According to DFT (r2SCAN), elpasolite Rb2NaScF6 has an electron band mass of 19.00 mₑ.
At the r2SCAN+rVV10 level, C14H17NO6S [P-1] shows an electron band mass of 4.60 mₑ.
According to r2SCAN+rVV10, Tl3Np3GeS8 [R-3m] has an electron band mass of 4.10 mₑ.
According to DFT (r2SCAN), KNa2O(OH) [I4mm] has an electron band mass of 0.42 mₑ.
At the r2SCAN+rVV10 level, C13H8AgF3N4O3S2 [P-1] shows an electron band mass of 3.30 mₑ.
At the r2SCAN+U+rVV10 level, NiMn5O12 [C2/m] shows an electron band mass of 3.10 mₑ.
At the DFT (r2SCAN) level, Np2N2Se [P-3m1] shows an electron band mass of 3.00 mₑ.
At the DFT (r2SCAN) level, Ca2MgMnSe4 [P2/m] shows an electron band mass of 0.80 mₑ.